crystal	symmetry	case	theory	result	experiment
scheelite strontium tungsten oxide	I4_1/a	pressurized to 4 GPa	DFT (PBE)	lowest optical phonon at the zone centre (negative if imaginary) 72.68 cm⁻¹	-
BaPI	Cc	+0.8% (010) biaxial strain	PET-OMat-S (machine-learned potential)	lowest optical phonon at the zone centre (negative if imaginary) 30.51 cm⁻¹	-
magnesium diiodide	-	nanosheet	vdW-DF-cx	lowest optical phonon at the zone centre (negative if imaginary) 62.50 cm⁻¹	-
GeSi11	Pmm2	-	DFT (r2SCAN)	lowest optical phonon at the zone centre (negative if imaginary) 98.13 cm⁻¹	-
HfVNb2Si8	Imm2	-	MACE-MPA-0 (machine-learned potential)	lowest optical phonon at the zone centre (negative if imaginary) 94.83 cm⁻¹	-
InGaSe2	R3m	-	PBE+D3	lowest optical phonon at the zone centre (negative if imaginary) 46.95 cm⁻¹	-
SrGeSb	R3	-	PET-OMAD-S (machine-learned potential)	lowest optical phonon at the zone centre (negative if imaginary) -44.45 cm⁻¹	-
Hf3InN4	Pm-3m	-	MACE-MPA-0 (machine-learned potential)	lowest optical phonon at the zone centre (negative if imaginary) 87.02 cm⁻¹	-
HfSnS4	P-3m1	-	PBE+D3(BJ)	lowest optical phonon at the zone centre (negative if imaginary) 24.19 cm⁻¹	-
cobalt diantimonide	Pa-3	-	DFT (PBE)	lowest optical phonon at the zone centre (negative if imaginary) 44.31 cm⁻¹	-
SnBi2Te4	-	sheet	PET-MAD-S 1.6 (machine-learned potential)	lowest optical phonon at the zone centre (negative if imaginary) 25.67 cm⁻¹	-
matlockite (PbFCl)	P4/nmm	-	DFT (PBE)	lowest optical phonon at the zone centre (negative if imaginary) 36.84 cm⁻¹; mean electronic relative permittivity 4.527; long-wavelength refractive index (mean over directions) 2.128; birefringence (extraordinary less ordinary index) -0.132	refractive index = 2.15 (single crystal, at 420 nm)
RuPt	P4/mmm	biaxially strained by +1.6% in the (001) plane, cell otherwise fixed	DFT (r2SCAN)	lowest optical phonon at the zone centre (negative if imaginary) 147.2 cm⁻¹	-
Cd2HgTe3	I-4m2	-0.8% (001) biaxial strain	Stillinger-Weber (force field)	lowest optical phonon at the zone centre (negative if imaginary) 51.85 cm⁻¹	-
KBiO2	P4mm	-	r²SCAN+D4	lowest optical phonon at the zone centre (negative if imaginary) 152.0 cm⁻¹	-
Pb2HfZrO6	P4/mmm	pressurized to 12 GPa	MACE-MPA-0 (machine-learned potential)	lowest optical phonon at the zone centre (negative if imaginary) -117.8 cm⁻¹	-
alpha-Ta2C	P-3m1	-1.5% biaxial strain in the (0001) plane	DFT (PBEsol)	lowest optical phonon at the zone centre (negative if imaginary) 131.7 cm⁻¹	-
1T-titanium(IV) selenide	P-3m1	pressurized to 1.5 GPa	rev-vdW-DF2	lowest optical phonon at the zone centre (negative if imaginary) 141.1 cm⁻¹	-
NaYAsBr	R3m	-	PET-OMAD-S (machine-learned potential)	lowest optical phonon at the zone centre (negative if imaginary) 73.73 cm⁻¹	-
Ga2AlNAs2	P3m1	-	DFT (PBEsol)	lowest optical phonon at the zone centre (negative if imaginary) 54.16 cm⁻¹	-
TiSnS4	P-3m1	-	optB86b-vdW	lowest optical phonon at the zone centre (negative if imaginary) 27.07 cm⁻¹	-
α-Si3N4	P31c	-1.5% biaxial strain in the (10-10) plane	DFT (PBEsol)	lowest optical phonon at the zone centre (negative if imaginary) 186.4 cm⁻¹; mean electronic relative permittivity 4.312	unstrained Si3N4 (phase not stated): electronic permittivity = 4
Ga2AlP2As	P3m1	-	DFT (PBEsol)	lowest optical phonon at the zone centre (negative if imaginary) 66.50 cm⁻¹	-
NbW3S4Se4	Pm	-	GFN1-xTB (tight binding)	lowest optical phonon at the zone centre (negative if imaginary) 19.37 cm⁻¹	-
HfPtS2Se2	Pm	shear strain of +4.5% between the [010] and [100] directions	PET-OMAD-S+D3(BJ) (machine-learned potential)	lowest optical phonon at the zone centre (negative if imaginary) 76.74 cm⁻¹	-
NaN3	C2/m	-	DFT (PBEsol)	lowest optical phonon at the zone centre (negative if imaginary) 122.1 cm⁻¹; mean electronic relative permittivity 2.369; long-wavelength refractive index (mean over directions) 1.539	NaN3 (R-3m): electronic permittivity = 2.2, refractive index = 1.38 (in the basal plane)
SrHfS6	-	nanosheet	DFT (PBE)	lowest optical phonon at the zone centre (negative if imaginary) 47.16 cm⁻¹	-
CoCuIr4O8	F-43m	-	MACE-MPA-0 (machine-learned potential)	lowest optical phonon at the zone centre (negative if imaginary) 64.19 cm⁻¹	-
LaLuAl2O6	R32	-	SevenNet-l3i5 (machine-learned potential)	lowest optical phonon at the zone centre (negative if imaginary) -121.6 cm⁻¹	-
Ag5FI4	I4/mmm	-	PET-MAD-S 1.6 (machine-learned potential)	lowest optical phonon at the zone centre (negative if imaginary) -37.66 cm⁻¹	-
Sc4AlN5	R-3m	-	SevenNet-l3i5+D3(BJ) (machine-learned potential)	lowest optical phonon at the zone centre (negative if imaginary) 120.3 cm⁻¹	-
cuprite red copper oxide	-	-1.2% (001) biaxial strain	rigid-ion Morse (force field)	lowest optical phonon at the zone centre (negative if imaginary) -35.55 cm⁻¹	-